Simulation summary

| Crystal | Space group | Case | Functional | Remark | Result |
|---|---|---|---|---|---|
| FeCl3 | - | 2D sheet | LDA+U | - | theoretical lowest direct band-gap energy E_dir 1.817 eV |
| HgPb | P-6m2 | - | PET-MAD-S 1.6 (machine-learned potential) | without LO-TO splitting | highest-frequency Γ mode without LO–TO splitting 82 cm-1 |
| HfZrO4 | I41/a | -2.4% uniaxial strain along [001] | PBEsol | - | total energy per atom referenced to zero strain 6.973 meV/atom; uniaxial stress (+ tensile, − compressive) -8.389 GPa |
| Ga2Se3 | P6_122 | external pressure of 1.5 GPa | PBEsol | doubtful | CBM effective mass 0.12 m₀ |
| 3C-SiC | - | ε_[001] = +2.4%, uniaxial | PBEsol | - | total energy per atom referenced to zero strain 5.992 meV/atom; uniaxial stress (+ tensile, − compressive) 7.926 GPa |
| NaMgCrF6 | P321 | - | r2SCAN | - | maximum local spin moment 2.870 μB |
| Sr3SiSe | P3m1 | at 4 GPa | PBE | doubtful | hole conductivity effective mass (directional harmonic mean) 0.376 m₀ |
| Mo6AgPt | Pm-3 | - | r2SCAN | doubtful: it includes the strain energy of another functional's geometry | formation energy per atom 0.15 eV per atom |